| Compound | Space group | Theory | Result |
|---|---|---|---|
| RbScTiO4 | P-1 | r2SCAN+rVV10 | ρ 3.76 g/cc; energy above the lowest-energy combination of other phases 40 meV per atom; cohesive energy 6.30 eV/atom |
| HfRb₂OF₄ | P4/mmm | DFT (r2SCAN) | ρ 4.53 g/cc; energy above the lowest-energy combination of other phases 10 meV per atom; cohesive energy 5.28 eV/atom |
| ZrScSi₂ | Amm2 | DFT (r2SCAN) | ρ 4.48 g/cc; energy above the lowest-energy combination of other phases 11 meV per atom; cohesive energy 5.68 eV/atom; density of states at the Fermi level 0.38 per eV per atom |
| CsBi | P4122 | DFT-PBE | ρ 3.96 g/cc; energy above the lowest-energy combination of other phases 55 meV per atom; cohesive energy 1.97 eV/atom |
| Lu₂Cs₃Cl₉ | R3m | DFT-PBE | ρ 3.60 g/cc; energy above the lowest-energy combination of other phases -2 meV per atom; cohesive energy 3.91 eV/atom |
| calcium triphosphide | P1̄ | r2SCAN+rVV10 | ρ 2.76 g/cc; energy above the lowest-energy combination of other phases -34 meV per atom; cohesive energy 3.98 eV/atom; density of states at the Fermi level 0.01 per eV per atom |
| CrTaSrB₆ | Imm2 | DFT (r2SCAN) | ρ 6.74 g/cc; cohesive energy 6.02 eV/atom; density of states at the Fermi level 0.263 per eV per atom |
| MgLi₂SiSe₄ | P4̄2c | r2SCAN+rVV10 | ρ 3.39 g/cc; cohesive energy 3.71 eV/atom |